Simulation summary

Task: estimate the r2SCAN result for the C-Ga pair (CAl–GaAl) in alpha-Al$_{2}$O$_{3}$ (R-3c, rhombohedral) (charge +1, C1 symmetry, local vibrational mode: the highest of 3) (remark: its lab check passed, but had no case like this).
Answer: vibrational frequency in the harmonic approximation 1407 1/cm, harmonic vibrational wavenumber after ¹²C → ¹³C isotopic substitution of the defect's C 1366 1/cm and ω$_{harm}$ (¹⁶O→¹⁸O, one O at 1.29 Å from defect C) 1397 1/cm